the reaction CH2CC* → CH2C* + C* on Ru(0001)
functional: RPBE//rev-vdW-DF2
remark: not checked against measurements
reaction energy relative to isolated adsorbed species, without coadsorbate interactions: -0.53 eV